Crystal	Method	Remark	Segregation energy from the energetically most favorable site in bulk ruthenium (negative if exothermic) [eV]
Ag diffusion along the (11-21)[1-100] symmetric tilt grain boundary in hcp Ru	RPBE	the same calculation in r2SCAN missed its lab check	-0.45